Calculated properties

## orthorhombic TiRhCoAl (space group Pmmm, no. 47)
PET-OMat-S (machine-learned potential) results
wavenumber of the lowest-lying optical phonon at the Brillouin zone centre (negative if imaginary): 160.1 cm-1

## Ca2In2O5 (space group Pmm2)
DFT (PBEsol) results
wavenumber of the lowest-lying optical phonon at the Brillouin zone centre (negative if imaginary): 78.34 cm-1